Simulation summary

aqueous Ge-O scission with HF2⁻ as the etching species (Ge(SiH3)3-OH cluster for SiGe) (associative attack at 1 molar etchant, with 3 more water molecules included explicitly) was studied in ωB97M-V/SMD//B3LYP-D4 (remark: this method missed its lab check), where its electronic energy change on forming the reactant complex from the isolated reactants equals -36.4 kJ/mol, its ΔE_elec of TS1 (Ge–F formation, 2 H transfers) vs. separated reactants equals 3.2 kJ/mol, its electronic energy of the intermediate adduct with respect to the isolated reactants equals -45.8 kJ/mol and its electronic energy ΔE of the product complex referenced to the free reactants equals -64.3 kJ/mol.
the acid-hydrolytic rupture of the Si–N linkage of Si(OH)3-NHSiH3 (a molecular model of silicon nitride) by H3O⁺ in aqueous media (associative attack at 1 molar etchant, with 6 more water molecules included explicitly) was studied in ωB97M-V/SMD//B3LYP-D4 (remark: this method missed its lab check), where its electronic energy change on forming the reactant complex from the isolated reactants equals -58.2 kJ/mol, its electronic energy of transition state 1 (silicon–oxygen bond formation) referenced to the infinitely separated reactants equals -42.9 kJ/mol, its electronic energy of the intermediate adduct with respect to the isolated reactants equals -63.8 kJ/mol, its electronic energy ΔEel of the second TS (H transfer with rupture of the Si–N bond) referenced to the infinitely separated reactants equals -38.9 kJ/mol and its electronic energy ΔE of the product complex referenced to the free reactants equals -107.5 kJ/mol.